Within PBE0-D3(BJ) on r2SCAN+rVV10 geometries, the reaction Si-O + H2O → Si-OH + H-O of one molecule with one Si-O bond in borophosphosilicate glass with three B and two P to 14 Si (modelled as Si28B6P4O75) (at one 1.65 Å bond picked for a low product, with the attacked Si bonded to 4 O, and the leaving O to 1 P and 1 Si at an angle of 137° to the bond) (remark: the same calculation in r2SCAN+rVV10 missed its lab check on reaction energies; the glass is a bond-switching model) is found to have a reaction energy (from the free gas and the empty glass, negative if favourable) of -0.68 eV.